First-principles data

formula; symmetry; case; functional; remark; result
Co3S4 (cobalt(II,III) sulfide); #141; -; DFT-PBEsol; -; electronic DOS in a window of about ±0.4 eV centered on the Fermi energy 0.653 states/eV per atom
hexagonal nickel monotelluride; -; neutral vacancy on the Ni sublattice, 32-atom simulation cell, +0.5% equibiaxial strain parallel to (0001); DFT-PBEsol; -; electronic DOS in a window of about ±0.4 eV centered on the Fermi energy 0.617 states/eV per atom
LiAg; R-3m; Zn substituting for Li, 1 in 16; DFT-PBE; -; electronic DOS in a window of about ±0.4 eV centered on the Fermi energy 0.337 states/eV per atom
Pt (platinum); #63; -; DFT (LDA); -; electronic DOS in a window of about ±0.4 eV centered on the Fermi energy 1.560 states/eV per atom
Au2AgSn; #187; Pb-on-Sn substitution, site fraction 1/8; DFT-PBE; -; electronic DOS in a window of about ±0.4 eV centered on the Fermi energy 0.439 states/eV per atom
Ag4CuAl5; #187; -; DFT (LDA); -; electronic DOS in a window of about ±0.4 eV centered on the Fermi energy 0.269 states/eV per atom
CoNiSi4; #123; Mn-on-Ni substitution, site fraction 1/4; DFT-PBEsol; -; "electronic DOS in a window of about ±0.4 eV centered on the Fermi energy 0.335 states/eV per atom; spin polarization near the Fermi level -11.06 %; total spin moment per cell 0.986 Bohr magnetons; largest on-site spin moment 0.884 Bohr magnetons"
TaWMo2Se8; P3m1; Sb substituting for Se (site 5 of 8), 1 in 24; PBE+D3(BJ); -; electronic DOS in a window of about ±0.4 eV centered on the Fermi energy 0.220 states/eV per atom
BaSrZrRuO6; #8; -; DFT (LDA); -; "electronic DOS in a window of about ±0.4 eV centered on the Fermi energy 0.371 states/eV per atom; spin polarization near the Fermi level -16.31 %; largest on-site spin moment 0.933 Bohr magnetons"
FeNiP; P-62m; neutral Fe-on-P antisite (next to 3 Fe and 6 Ni), 27-atom cell; DFT-PBE; -; "electronic DOS in a window of about ±0.4 eV centered on the Fermi energy 0.727 states/eV per atom; spin polarization near the Fermi level -48.27 %; total spin moment per cell 18.23 Bohr magnetons; largest on-site spin moment 2.854 Bohr magnetons"
Ta3Nb2C5; R-3m; neutral Nb vacancy, 40-atom cell; DFT-PBE; -; electronic DOS in a window of about ±0.4 eV centered on the Fermi energy 0.309 states/eV per atom
LuNi4Sn; F-43m; neutral Lu-on-Ni antisite, 24-atom cell; DFT-PBE; -; electronic DOS in a window of about ±0.4 eV centered on the Fermi energy 0.818 states/eV per atom
TaMoS2Se2; P3m1; Nb substituting for Mo, 1 in 4; DFT-PBE; -; electronic DOS in a window of about ±0.4 eV centered on the Fermi energy 0.469 states/eV per atom
Ag; Fm-3m; Li substituting for Ag, 12.5% Li; rSCAN; -; electronic DOS in a window of about ±0.4 eV centered on the Fermi energy 0.282 states/eV per atom
ordered Mg0.8Cd0.2Ag; #123; In-on-Mg substitution (site 1 of 2), dopant: In, 6.25%; DFT-r2SCAN; -; electronic DOS in a window of about ±0.4 eV centered on the Fermi energy 0.239 states/eV per atom
V2H; I41/amd; neutral N interstitial, 24-atom cell; DFT-PBEsol; -; electronic DOS in a window of about ±0.4 eV centered on the Fermi energy 0.538 states/eV per atom
Sn2SSeTe2; #156; -; r²SCAN+rVV10; -; electronic DOS in a window of about ±0.4 eV centered on the Fermi energy 0.305 states/eV per atom
NbWS4; #187; neutral vacancy on the S sublattice (next to 3 Nb), calculated in a cell of 24 atoms; GFN1-xTB (tight binding); -; electronic DOS in a window of about ±0.4 eV centered on the Fermi energy 0.434 states/eV per atom
Al3Ni; #221; -; DFT-PBEsol; doubtful; electronic DOS in a window of about ±0.4 eV centered on the Fermi energy 0.472 states/eV per atom
SrGa4; #139; -; DFT-PBE; -; electronic DOS in a window of about ±0.4 eV centered on the Fermi energy 0.262 states/eV per atom
Hf2SSeTe2; Cm; As substituting for S (site 2 of 2), 1 in 4; optB88-vdW; -; electronic DOS in a window of about ±0.4 eV centered on the Fermi energy 0.200 states/eV per atom
TaV4Cr; #216; -; DFT-PBEsol; -; electronic DOS in a window of about ±0.4 eV centered on the Fermi energy 0.744 states/eV per atom
Co3NiSi8; #221; neutral Ni on the Co site, calculated in a cell of 24 atoms; DFT (LDA); -; electronic DOS in a window of about ±0.4 eV centered on the Fermi energy 0.234 states/eV per atom
Pd6SiGe2; #174; -; RPBE; -; electronic DOS in a window of about ±0.4 eV centered on the Fermi energy 0.227 states/eV per atom